Simulation summary

Compound & Symmetry & System & Functional & Volume [Å³ per atom] \\
\hline
In$_2$B$_3$N$_5$ & I$\bar{4}$m2 & - & PET-OMat-S+D3(BJ) (machine-learned potential) & 9 \\
SnCoSi & F$\bar{4}$3m & - & PBEsol & 16 \\
BaPtAl3 & I4mm & - & r2SCAN+SOC & 22 \\
SnZnAuRu & F$\bar{4}$3m & - & r2SCAN & 16 \\
Bi$_2$CaSrBa$_2$Br$_2$ & R3m & - & PET-MAD-S 1.6 (machine-learned potential) & 41 \\
Bi$_2$InTlS$_4$ & R$\bar{3}$m & (1,1) superlattice & PBEsol & 26 \\
K$_2$SiF$_2$Cl$_4$ & C2/m & - & SevenNet-0 (machine-learned potential) & 25 \\
Cs2ZnH4 & I4/mmm & - & PBEsol & 17 \\